{"compound": "Ge4C", "space_group": "P-1", "system": "Ga substituting for Ge (site 1 of 4), 1 in 24", "method": "r2SCAN meta-GGA", "unit-cell edge length a [angstrom]": 3.631, "unit cell dimension b [angstrom]": 5.328, "lattice parameter c [angstrom]": 9.795, "average of the 2 shortest interatomic distances from the doping site [angstrom]": 2.155, "ΔV/V (per-atom volumes) [%]": -0.348}
{"compound": "Mg7In", "space_group": "P-6m2", "system": "Sn substituting for Mg (site 2 of 3), 1.59% Sn", "method": "r2SCAN meta-GGA", "unit-cell edge length a [angstrom]": 6.298, "lattice parameter c [angstrom]": 5.257, "average of the 12 shortest interatomic distances from the doping site [angstrom]": 3.193, "ΔV/V (per-atom volumes) [%]": 0.253}
{"compound": "CaRhGa3", "space_group": "I4mm, No. 107", "system": "Ga-site Al (Al_{Ga}) (8-fold site), 1-in-15 replacement", "method": "r2SCAN meta-GGA", "unit-cell edge length a [angstrom]": 4.217, "lattice parameter c [angstrom]": 10.70, "average of the 8 shortest interatomic distances from the doping site [angstrom]": 2.756, "ΔV/V (per-atom volumes) [%]": -0.173}
{"compound": "Rh3Ni5", "space_group": "Cmmm, No. 65", "method": "GGA-PBEsol", "unit-cell edge length a [angstrom]": 7.072, "unit cell dimension b [angstrom]": 7.263, "lattice parameter c [angstrom]": 3.626, "density [g/cc]": 10.74, "⟨dNN⟩ [angstrom]": 2.514, "average distance from Ni to its 12 nearest neighbors [angstrom]": 2.542}
{"compound": "ZnN6", "space_group": "C2, No. 5", "method": "HSE06 hybrid DFT", "unit-cell edge length a [angstrom]": 11.17, "lattice parameter c [angstrom]": 7.280, "β angle of the conventional unit cell [degrees]": 116.2}
{"compound": "EuGe2-type barium silicide", "system": "Ba-site Sc (Sc_{Ba}), with 11.1% scandium", "method": "r2SCAN meta-GGA", "unit-cell edge length a [angstrom]": 4.033, "lattice parameter c [angstrom]": 5.262, "average of the 6 shortest interatomic distances from the doping site [angstrom]": 3.063, "ΔV/V (per-atom volumes) [%]": -3.160}
{"compound": "Sr2Pt4NiGe3", "space_group": "P-4m2, No. 115", "system": "Pt-site Ga (Ga_{Pt}) (site 2 of 3), with 12.5% gallium", "method": "r2SCAN meta-GGA", "unit-cell edge length a [angstrom]": 4.303, "lattice parameter c [angstrom]": 10.37, "average of the 4 shortest interatomic distances from the doping site [angstrom]": 2.603, "ΔV/V (per-atom volumes) [%]": 0.345}
{"compound": "FePt2Ni", "space_group": "P4/mmm, No. 123", "system": "Fe-site Co (Co_{Fe}), with 25% cobalt", "method": "GGA-PBEsol", "unit-cell edge length a [angstrom]": 3.811, "lattice parameter c [angstrom]": 3.615, "average of the 12 shortest interatomic distances from the doping site [angstrom]": 2.645, "ΔV/V (per-atom volumes) [%]": -0.594}